DFT results

dissociation of adsorbed CH3CH2I into adsorbed CH3CHI and H on F-precovered Rh(111) (9.9 F atoms per nm²), 1.01 nm² of surface per periodic cell; rev-vdW-DF2 (remark: this method missed its lab check on clean surfaces' barriers; the clean surface's value is doubtful); energy of the transition state less that on the clean surface, both relative to the gas: 0.11 eV
decomposition of *HCOOH to *HCO and *OH on CO-modified Ru(10-15) (CO coverage 8.9 nm⁻²), 1.35 nm² of surface per periodic cell; optB88-vdW//rev-vdW-DF2 (remark: the same calculation in rev-vdW-DF2 missed its lab check on clean surfaces' barriers; the barrier may be too high, as the path starts above the reactants' lowest state; the layer rearranges into a higher form than its reference, and a lower one may exist; the search may have missed a lower arrangement of the layer); energy of the transition state less that on the clean surface, both relative to the gas: 1.12 eV